alpha-quartz SiO2 (space group P3221), Al on Si's site next to Ge on Si's site, charge 0, spin 1/2, about C1 symmetry, nucleus: O with 1 Si at 1.62 Å and 1 Ge at 1.71 Å, 2.82 Å from the atom with the most spin by DD-PBE0 on HSE06 geometries (remark: HSE06, which gave the structure, may spread the hole too far) => ¹⁷O hyperfine coupling (Axx + Ayy + Azz)/3 -0.26 MHz, ¹⁷O anisotropic HFCC A_aniso (A∥ = A_iso + 2A_aniso) -5.03 MHz, ¹⁷O CQ -7.20 MHz, integrated spin magnetization in the atom's Voronoi volume 0.024 electrons
monoclinic HfO2, Ni substituting for Hf, charge +1, spin 1/2, about C1 symmetry, nucleus: O with 1 Ni at 1.87 Å and 3 Hf at 2.18 to 2.31 Å, 3.82 Å from the atom with the most spin by DFT-HSE06 (remark: a lower, rearranged state exists; the ground state is unsure) => ¹⁷O hyperfine coupling (Axx + Ayy + Azz)/3 5.43 MHz, ¹⁷O anisotropic HFCC A_aniso (A∥ = A_iso + 2A_aniso) 2.10 MHz, ¹⁷O CQ -7.76 MHz, EFG asymmetry (Vxx − Vyy)/Vzz 0.12, integrated spin magnetization in the atom's Voronoi volume -0.013 electrons, s contribution to the site's PAW-sphere spin magnetisation -0.001 electrons